Calculated properties

We ran r2SCAN+rVV10 on La- and W-codoped o-HfO2 (Pca2₁), La at 12.5% and W at 6.25% of the cation sublattice (stress-free, one quasi-random Hf26La4W2O64 cell, uniform polarization reversal with the polar and spacer layers swapping roles) (remark: another path to the same state is lower) and found that its volume per cation site at the transition state is 36.30 Å3 and its theoretical energy band gap (at the transition state) is 3.00 eV.